DFT results

Within r²SCAN, an In atom (bonded to 5 O; 3.52 Å from the defect) at an O vacancy (charge +2; the missing O was bonded to 4 In; nearest metals In at 2.1 Å, In at 2.2 Å, In at 2.3 Å, In at 2.7 Å and In at 3.5 Å) in amorphous In2O3 (a-In2O3) (remark: not checked against measurements; a learned potential made the glass; the structure isn't a minimum in HSE06; includes a lasting rearrangement of the glass; without the cell's charged background, about 0.2 eV higher per unit of positive charge; with the core hole its sign may differ) is found to have an In 1s binding energy shift without final-state effects, relative to the In average in the defect-free film of 0.48 eV and an In 1s binding energy shift in the initial-state approximation, relative to the same atom without the defect of 0.33 eV.
Within r²SCAN, an In atom (with a share of the trapped electrons; neighbours O at 2.20, 2.25, 2.41 and 2.44 Å; nearest metal Zn at 2.67 Å; 2.06 Å from the defect) at an O vacancy holding one H (charge -1; as H on metal; the missing O was bonded to 2 In, 1 Ga and 1 Zn; nearest metals In at 2.1 Å, Ga at 2.1 Å, Zn at 2.2 Å, In at 2.3 Å and Zn at 3.3 Å) in amorphous InGaZnO4 (a-InGaZnO4) (remark: not checked against measurements; a learned potential made the glass; it may ionize in a larger cell; metals trap two of the electrons, and in HSE06 such forms are almost never as stable as charge +1; without the cell's charged background, about 0.2 eV higher per unit of positive charge; with the core hole its sign may differ) is found to have an In 1s binding energy shift without final-state effects, relative to the In average in the defect-free film of 0.09 eV and an In 1s binding energy shift in the initial-state approximation, relative to the same atom without the defect of -0.29 eV.
Within r²SCAN, an In atom (bonded to 6 O; 2.91 Å from the defect) at interstitial H (charge +1; as a hydroxyl; nearest metals In at 2.7 Å, Ga at 2.9 Å, In at 2.9 Å, Ga at 3.2 Å and Ga at 3.3 Å) in a-InGaZnO (In:Ga:Zn = 1:2:1) (remark: not checked against measurements; a learned potential made the glass; includes a lasting rearrangement of the glass; without the cell's charged background, about 0.2 eV higher per unit of positive charge; with the core hole its sign may differ) is found to have an In 1s binding energy shift without final-state effects, relative to the In average in the defect-free film of -0.47 eV and an In 1s binding energy shift in the initial-state approximation, relative to the same atom without the defect of 0.27 eV.
An In atom (bonded to 6 O; 3.80 Å from the defect) at interstitial H (charge +1; as a hydroxyl; nearest metals Zn at 2.5 Å, In at 2.7 Å, In at 2.8 Å, In at 3.2 Å and In at 3.2 Å) in a-InGaZnO (In:Ga:Zn = 2:1:1) was studied in r²SCAN (remark: not checked against measurements; a learned potential made the glass; without the cell's charged background, about 0.2 eV higher per unit of positive charge; with the core hole its sign may differ), where its In 1s binding energy shift without final-state effects, relative to the In average in the defect-free film equals 0.03 eV and its In 1s binding energy shift in the initial-state approximation, relative to the same atom without the defect equals 0.07 eV.
An In atom (bonded to 6 O; 3.21 Å from the defect) at interstitial H (charge +1; as a hydroxyl; nearest metals In at 2.6 Å, In at 2.6 Å, Ga at 2.8 Å, In at 2.8 Å and In at 3.2 Å) in amorphous In-Ga oxide (In:Ga = 3:1) was studied in r²SCAN (remark: not checked against measurements; a learned potential made the glass; includes a lasting rearrangement of the glass; without the cell's charged background, about 0.2 eV higher per unit of positive charge; with the core hole its sign may differ), where its In 1s binding energy shift without final-state effects, relative to the In average in the defect-free film equals -0.12 eV and its In 1s binding energy shift in the initial-state approximation, relative to the same atom without the defect equals -0.02 eV.
An In atom (neighbours O at 2.14, 2.16, 2.17, 2.26 and 2.29 Å; H at 1.88 Å; nearest metal Zn at 3.18 Å; 1.88 Å from the defect) at an O vacancy holding two H (charge 0; as two H on metals; the missing O was bonded to 2 In and 1 Ga; nearest metals Ga at 1.8 Å, In at 2.1 Å, In at 2.4 Å, Ga at 3.4 Å and Zn at 3.5 Å) in a-InGaZnO (In:Ga:Zn = 3:1:2) was studied in r²SCAN (remark: not checked against measurements; a learned potential made the glass; with the core hole its sign may differ), where its In 1s binding energy shift without final-state effects, relative to the In average in the defect-free film equals -0.05 eV and its In 1s binding energy shift in the initial-state approximation, relative to the same atom without the defect equals -0.32 eV.
An In atom (bonded to 5 O; 3.09 Å from the defect) at interstitial H (charge +1; as a hydroxyl; nearest metals Zn at 2.4 Å, In at 2.6 Å, Ga at 2.6 Å, In at 2.8 Å and In at 3.1 Å) in a-InGaZnO (In:Ga:Zn = 5:1:3) was studied in r²SCAN (remark: not checked against measurements; a learned potential made the glass; without the cell's charged background, about 0.2 eV higher per unit of positive charge; with the core hole its sign may differ), where its In 1s binding energy shift without final-state effects, relative to the In average in the defect-free film equals 0.35 eV and its In 1s binding energy shift in the initial-state approximation, relative to the same atom without the defect equals 0.20 eV.
Within r²SCAN, an In atom (with a share of the trapped electrons; neighbours O at 2.11, 2.16 and 2.21 Å; nearest metal Ga at 2.68 Å; 3.5 Å from the defect) at interstitial H (charge -1; as a hydroxyl; nearest metals Ga at 2.4 Å, In at 2.6 Å, Ga at 2.6 Å, In at 3.0 Å and Zn at 3.1 Å) in a-InGaZnO (In:Ga:Zn = 2:3:1) (remark: not checked against measurements; a learned potential made the glass; metals trap two of the electrons, and in HSE06 such forms are almost never as stable as charge +1; without the cell's charged background, about 0.2 eV higher per unit of positive charge; with the core hole its sign may differ) is found to have an In 1s binding energy shift without final-state effects, relative to the In average in the defect-free film of 0.16 eV and an In 1s binding energy shift in the initial-state approximation, relative to the same atom without the defect of -0.26 eV.